r2SCAN+rVV10 gives FeGa3 (P42/mnm) a net spin moment of 0.00 μ_B/atom. r2SCAN meta-GGA gives orthorhombic indium monoselenide (InSe) (Pnnm) a net spin moment of 0.00 μ_B/atom. r2SCAN meta-GGA gives tetragonal Ga$_{2}$Zr$_{2}$Mg (P4/mbm) a net spin moment of 0.00 μ_B/atom. r2SCAN meta-GGA gives hexagonal SnRbIO$_{6}$ (P6$_{3}$22) a net spin moment of 0.00 μ_B/atom. r2SCAN+rVV10 gives PdTe2 (P-3m1) a net spin moment of 0.00 μ_B/atom. r2SCAN meta-GGA gives orthorhombic CaLiP (Pnma) a net spin moment of 0.00 μ_B/atom. r2SCAN meta-GGA gives orthorhombic Pb$_{3}$CaTe$_{4}$ (Cmmm) a net spin moment of 0.00 μ_B/atom. r2SCAN+U predicts that rhombohedral Mn$_{2}$La$_{3}$Sb$_{3}$O$_{14}$ (R$\bar{3}$m) (remark: the magnetic order is undecided) has a net spin moment of 0.00 μ_B/atom. r2SCAN meta-GGA gives monoclinic In$_{2}$ZnCu$_{2}$S$_{5}$ (Cm) a net spin moment of 0.00 μ_B/atom. r2SCAN+rVV10 predicts that thortveitite-type magnesium pyroarsenate has a net spin moment of 0.00 μ_B/atom. HSE06 hybrid DFT predicts that cubic V$_{4}$Mn$_{3}$GdO$_{12}$ (Im$\bar{3}$) has a net spin moment of 1.35 μ_B/atom. r2SCAN meta-GGA gives orthorhombic CuNdCsTe$_{3}$ (Cmcm) (remark: 4f moments left out) a net spin moment of 0.00 μ_B/atom. r2SCAN meta-GGA predicts that rhombohedral HoKS$_{2}$ (R$\bar{3}$m) (remark: 4f moments left out) has a net spin moment of 0.00 μ_B/atom. r2SCAN+D4 gives monoclinic Zn$_{7}$HgP$_{8}$Se$_{8}$S$_{16}$ (C2) a net spin moment of 0.00 μ_B/atom. r2SCAN meta-GGA predicts that hexagonal DyKS$_{2}$ (P6$_{3}$/mmc) (remark: 4f moments left out) has a net spin moment of 0.00 μ_B/atom. r2SCAN+U predicts that monoclinic CoHF$_{3}$ (P2$_{1}$/c) has a net spin moment of 0.00 μ_B/atom. r2SCAN+rVV10 predicts that hexagonal Al$_{2}$RaO$_{4}$ (P6$_{3}$22) has a net spin moment of 0.00 μ_B/atom. r2SCAN+U predicts that SrMg24Zn3Ni4O32 (I4/mmm) has a net spin moment of 0.00 μ_B/atom. r2SCAN+rVV10 gives tetragonal BiOSe (I4/mmm) a net spin moment of 0.00 μ_B/atom. DFT (PBEsol) predicts that Cs24Pr7AlO24 (Cm) (remark: 4f moments left out) has a net spin moment of 0.00 μ_B/atom. r2SCAN meta-GGA predicts that tetragonal Zn$_{2}$Ag$_{9}$K (I4$_{1}$/amd) has a net spin moment of 0.00 μ_B/atom. HSE06+D3 gives kesterite SnBeCu$_{2}$Se$_{4}$ a net spin moment of 0.00 μ_B/atom. r2SCAN+rVV10 predicts that orthorhombic In$_{2}$Ba$_{4}$Te$_{2}$Se$_{5}$ (Pnma) has a net spin moment of 0.00 μ_B/atom. r2SCAN+rVV10 predicts that tetragonal MoWNb$_{3}$ (I4mm) has a net spin moment of 0.00 μ_B/atom.